We ran r2SCAN+rVV10 on perovskite BaZrO3 with 1 Ge for Zr in 8 formula units (stress-free, space group Pm-3m) (remark: not checked against measurements; its symmetry isn't settled) and found that its maximum displacement d_max of O from its ideal site is 0.10 Å.
When a (110) superlattice of perovskite CaTiO3 and CaHfO3 (1 and 1 cation planes in turn, stress-free, space group P21/c) is calculated with r2SCAN+rVV10 (remark: not checked against measurements), the maximum displacement d_max of O from its ideal site is 0.59 Å.
We ran r2SCAN+rVV10 on Ba-site-substituted BaZrO₃ in the perovskite structure (1 Mg per 8 f.u.) (stress-free, space group Amm2) (remark: not checked against measurements) and found that its maximum displacement d_max of O from its ideal site is 0.45 Å.
When Sr-site-substituted SrTiO₃ in the perovskite structure (4 Ba per 8 f.u.) (one quasi-random cell, (111) film at 0% biaxial strain, space group Cc) is calculated with r2SCAN+rVV10 (remark: not checked against measurements; for one orientation of the dopants), the maximum displacement d_max of O from its ideal site is 0.06 Å.